First-principles data

According to PBEsol+DMFT, the Fe₂P₂O₇(010) surface (C2/m) (slab thickness = 8.0 Å) has a maximum long-time d-shell magnetic moment in the paramagnetic phase of 3.880 μB and a maximum short-time (τ = 0) d-shell moment of 3.896 μB.
At the r²SCAN level, C15 TiCo2 (Fd-3m) shows a lattice parameter a of 6.578 angstrom. Experimentally, it has a = 6.704 Å (cubic).